DFT results

According to r2SCAN+rVV10, the etch step (*N)2(*NH)Si(NH2) + HCl(g) + H2O(g) → (*N)2(*NH)SiCl + H2O(g) + NH3(g) (HCl replacing NH2, with H2O as the proton's relay) on β-Si3N4 (0001) slab with 6.0 surface NH2 and 6.0 surface NH per square nanometer (cell area 1.50 nm²) (remark: a proton is already shared or passed in the adsorbed state) has a ΔZPE for co-adsorbing both reactant molecules prior to reaction of 0.27 eV.